Computed values

Task: estimate the r2SCAN result for a Zn atom (bonded to 4 O at 1.96 to 2.11 Å) in InGaZnO₄ with an amorphous structure (quenched sample no. 2, free of defects) (remark: such values missed their lab check; a learned potential made the glass).
Answer: ⁶⁷Zn NQCC (C_Q) 17.8 MHz and quadrupolar asymmetry parameter η_Q 0.55